First-principles data

lead tin titanium oxide (Pb2SnTiO6) (space group No. 87), (100) face, 8.5 Å slab
functional: GGA-PBE
E_vac − E_VBM: 5.84 eV

InGaPAs (space group No. 24), substitutional Si impurity at the As site, 1/8 substitution
functional: PET-OMat-S (machine-learned potential)
substitution energy E_sub: 1.23 eV

Fe-Co-Pd-Ni compound Fe3CoPdNi (space group No. 38), (010) face, 3.6 Å slab
functional: LDA
net spin moment: 1.91 Bohr magnetons per atom

scandium hafnium zirconium nitride (ScHf2ZrN) (space group No. 63)
functional: LDA (VWN)
remark: doubtful: the average over energy may be far from the value at the Fermi level itself, and can even change the other way
density of states within about 0.4 eV of the Fermi energy: 0.685 states/eV per atom

lanthanum neodymium hydride (LaNdH6) (space group No. 166), substitutional Y impurity at the Nd site, 1/4 substitution
functional: GGA-PBE
total magnetic moment per cell: 9.35 μ_B
maximum local spin moment: 2.956 μ_B

(110)-oriented bcc indium surface, 15.8 Å slab
functional: PET-OMat-S (machine-learned potential)
surface energy γ: 0.26 J/m²
experiment: In (I4/mmm): mean surface energy = 0.6 J/m²

Hf-Co-Cu compound Hf2CoCu (space group No. 123), neutral Hf on the Co site, 32-atom cell, chemical potentials of the pure elements
functional: PET-OMat-S (machine-learned potential)
formation energy E_f: 2.13 eV

B3P2N (space group Cmc21)
functional: LDA
remark: doubtful: it includes the strain energy of another functional's geometry
mixing energy relative to BN and BP in the P63mc structure: 272.6 meV per atom